Computed values

Formula & Space group & Case & Method & EA [eV] \\
\hline
AgCuZrTe3 & C2/m & (20-1) surface, ending in Te over Te and Zr, from the bulk band edges & hybrid DFT (HSE06) & 4.32 \\
MgSe2 & Pnnm, No. 58 & (001) surface, a half layer of MgSe2 termination above MgSe2, from the bulk band edges & DFT (r2SCAN) & 4.01 \\